formula; case; functional; remark; result
InGaZnO4 (amorphous); "In atom (bonded to 6 O; 3.78 Å from the defect) at interstitial H (charge -1; as H on metal; nearest metals Ga at 1.6 Å, Ga at 2.1 Å, Zn at 3.3 Å, In at 3.3 Å and Ga at 3.3 Å)"; LAK on r²SCAN geometries; "such values missed their lab check, which had only other elements; a learned potential made the glass; usually not the lowest form at this charge"; quadrupole coupling C_Q of ¹¹⁵In 294 MHz
bond-breaking step that turns adsorbed AlH(CH3)2 into adsorbed Al(CH3)2 plus hydrogen adatom on Al/Ir-terminated IrAl(110); -; r²SCAN+rVV10//rev-vdW-DF2; "the same calculation in rev-vdW-DF2 missed its lab check; a bond is so stretched that an adsorbate may be little more than its pieces; it probably has a faster way to split"; activation barrier from the adsorbed reactant 0.34 eV
Mo_6 on clean W-terminated WC(0001); unreacted with the surface; r²SCAN+rVV10; "this method missed its lab check; a larger cell may hold a lower, longer shape"; energy of the heaped or upright form less the flat-lying form 0.75 eV
bare Cu(111); "HfCl4 adsorbed on a full inhibitor layer of pyridine (bound by pyridine → C5H4N* + ½ H2; 4.7 per nm²), less one molecule per cell,, 1.48 nm² cell"; transition-state theory on rev-vdW-DF2//r²SCAN+rVV10; "not checked against measurements; it binds more strongly between the inhibitors; rates may be too high at low temperature; with estimated vibrations"; "Arrhenius activation energy of molecular desorption (250 °C) 0.50 eV; log10 of the rate constant of molecular desorption in s⁻¹ (150 °C) 10.0; log10 of the rate constant of molecular desorption in s⁻¹ (250 °C) 11.2; log10 of the rate constant of molecular desorption in s⁻¹ (350 °C) 11.9"